Calculated properties

HSE06 hybrid DFT gives the O self-interstitial next to a Si atom occupying a Hf lattice site in monoclinic hafnium oxide (No. 14) (most favourable atomic arrangement for each defect charge) (remark: not checked against measurements) a (0/-2) transition level above the valence band of 2.51 eV, a dε(0/-2)/dP, referenced to the VBM of -24 meV/GPa and a ∂(E_CBM − ε(0/-2))/∂P of 24 meV/GPa.
dielectric-dependent range-separated hybrid r2SCAN predicts that Mo adsorbed on free-standing single-layer 2H-WS2 (remark: the same atoms are lower as another defect; a charge is only barely stable; such values missed their lab check) has a (0/-1) acceptor level above the valence band of 2.92 eV, a (0/-1) acceptor level below the conduction band of 0.00 eV and a (0/-1) charge transition level relative to the vacuum level of -3.51 eV.
r2SCAN meta-GGA gives an Al atom occupying a Si lattice site in beta-silicon carbide (most favourable atomic arrangement for each defect charge) (remark: not checked against measurements) a (0/-1) acceptor level above the valence band of 0.08 eV, a dε(0/-1)/dP, referenced to the VBM of 1 meV/GPa and a ∂(E_CBM − ε(0/-1))/∂P of -4 meV/GPa. Measurements on SiC (3C, F-43m) find a defect level above the valence band of 254 meV (for Al, acceptor, photoluminescence).
DD-RSH-CAM predicts that vanadium (V, which isn't a vacancy) on Ge's site in zinc-blende GeSi (F-43m) (remark: may be too deep; less sure for a partly filled d or f shell; this method missed its lab check) has a (0/-1) acceptor level above the valence band of 0.24 eV and a (0/-1) acceptor level below the conduction band of 0.77 eV.
DD-r2SCAN predicts that interstitial Fe in α-quartz SiO2 (P3221) (net spin 3 μB at charge -1 and 2 μB at charge -2, in a metastable form at charge -2) has a (-1/-2) double acceptor level above the valence band of 9.46 eV and a (-1/-2) double acceptor level below the conduction band of 1.12 eV.
r2SCAN with HSE06 band edges predicts that Si in an interstitial position in diamond (carbon) (remark: a lower state may be missing; not converged with the cell's size; the host's gap may be too narrow) has a (+1/0) donor level above the valence band of 1.38 eV, a (+1/0) donor level below the conduction band of 3.92 eV, a (0/-1) acceptor level above the valence band of 2.98 eV and a (0/-1) acceptor level below the conduction band of 2.32 eV.
DD-RSH-CAM predicts that a Sb atom occupying a Sc lattice site in C-type scandium oxide (8a site, CN = 6 (O), d_avg = 2.12 Å) (remark: the host's gap may be too wide) has a (+2/0) transition level above the valence band of 4.47 eV and a (+2/0) transition level below the conduction band of 2.81 eV.
r2SCAN meta-GGA predicts that a Pt atom occupying a Hf lattice site in monoclinic HZO (No. 7) (total magnetic moment 1 μB for q = -1 and 0 μB for q = -2, metastable configuration at q = -1) (remark: this method missed its lab check) has a (-1/-2) double acceptor level above the valence band of 1.41 eV and a (-1/-2) double acceptor level below the conduction band of 3.06 eV.
HSE06 hybrid DFT gives an adatom of Cl on free-standing monolayer 1T-ZrSe2 (remark: depends on the cell's size; one charge is never the lowest in HSE06 (negative U); such values missed their lab check) a (+1/0) donor level above the valence band of 0.45 eV, a (+1/0) donor level below the conduction band of 0.76 eV and a (+1/0) charge transition level relative to the vacuum level of -5.73 eV.
HSE06 hybrid DFT gives a N atom occupying a Se lattice site in orthorhombic GeAsSe (No. 52) (remark: not checked against measurements) a (+1/0) donor level above the valence band of 0.57 eV, a (+1/0) donor level below the conduction band of 1.74 eV, a (0/-1) acceptor level above the valence band of 0.82 eV and a (0/-1) acceptor level below the conduction band of 1.49 eV.
r2SCAN meta-GGA gives Cr on Ga's site in β-Ga2O3 (C2/m) (in its lowest form at each charge) (remark: not checked against measurements) a (+1/0) donor level above the valence band of 0.80 eV, a dε(+1/0)/dP, referenced to the VBM of 14 meV/GPa and a ∂(E_CBM − ε(+1/0))/∂P of 31 meV/GPa.
HSE06 hybrid DFT predicts that Au on W's site in free-standing monolayer 2H-WSe2 (remark: such values missed their lab check) has a (+1/0) donor level above the valence band of 0.44 eV, a (+1/0) donor level below the conduction band of 1.64 eV, a (+1/0) charge transition level relative to the vacuum level of -5.04 eV, a (0/-1) acceptor level above the valence band of 1.36 eV, a (0/-1) acceptor level below the conduction band of 0.72 eV and a (0/-1) charge transition level relative to the vacuum level of -4.11 eV.